At the HSE12s level, Ga5PAs2Sb2 [Imm2, no. 44] shows a bulk modulus of 67 GPa.
According to hybrid DFT (HSE06), GaNbO4 [F-43m, no. 216] has a lowest optical phonon at the zone centre (negative if imaginary) of 36.93 cm⁻¹.
At the MS-B86bl level, Sr2CaAg [P4mm, no. 99] shows a formation energy of -0.12 eV per atom.
At the PET-OMat-S (machine-learned potential) level, TaNi6Si4 [P-6m2, no. 187] shows a volume of 12.0 Å³ per atom.
At the DFT (r2SCAN) level, Li2MgIn [Fm-3m, no. 225] shows a calculated band gap of 0.00 eV.
At the DFT (r2SCAN) level, In3GaB2P6 [P3m1, no. 156] shows a lowest optical phonon at the zone centre (negative if imaginary) of 39.47 cm⁻¹.
According to DFT (r2SCAN), Ga4AsSb3 [I-42m, no. 121] (remark: without LO-TO splitting) has a highest zone-center phonon of 242 cm⁻¹.
At the DFT (LDA) level, In3NbO4 [Imm2, no. 44] shows a calculated smallest direct gap of 1.606 eV.
At the HSE03 level, Ca3AlO [Pm-3m, no. 221] shows a density of states within about 0.2 eV of the Fermi level of 0.546 states/eV per atom.
At the DFT-PBEsol level, Sn3SiGe4 [Cm] (+1.5% uniaxial strain along [001]) shows a density of states within about 0.2 eV of the Fermi level of 0.120 states/eV per atom, an energy relative to the unstrained cell of 1.433 meV/atom and a uniaxial stress, positive in tension of 1.122 GPa.
According to DFT (r2SCAN), CsYTe2 [P-3m1, no. 164] has a formation energy of -1.65 eV per atom.
At the DFT-PBEsol level, NaAgH3 [I4/mmm] shows a volume of 10.3 Å³ per atom.